First-principles data

With r²SCAN+rVV10, we obtain for SO2 adsorbed on the hydroxylated monoclinic HfO2 (-111) surface (2.3 terminal OH/nm² and 2.3 bridging OH/nm²) (coverage 0.76 per nm², intact) a net QTAIM charge of the adsorbate of -0.14 e and an adsorption-induced vacuum level shift of 0.23 eV.
Calculations on SiMe2(NMe2)2 adsorbed on Si0.5Ge0.5(100)-(2×1), with one Cl on each dimer atom (coverage 0.82 per nm², intact) with r²SCAN+rVV10 (remark: the gap nearly closes, so it's sensitive to the cell and method; one random arrangement of the alloy) yield a net QTAIM charge of the adsorbate of 0.03 e and an adsorption-induced vacuum level shift of -0.10 eV.
Calculations on HF adsorbed on a free sheet of graphene (coverage 0.77 per nm², intact) with r²SCAN+rVV10 yield a net QTAIM charge of the adsorbate of -0.03 e and an adsorption-induced work function change of 0.55 eV.
Calculations on CpH adsorbed on Ir(111), with a quarter layer of O in fcc hollows (2×2) (coverage 0.98 per nm², intact) with r²SCAN+rVV10 (remark: a bond of the surface opens) yield a net QTAIM charge of the adsorbate of 0.51 e and an adsorption-induced work function change of -1.06 eV.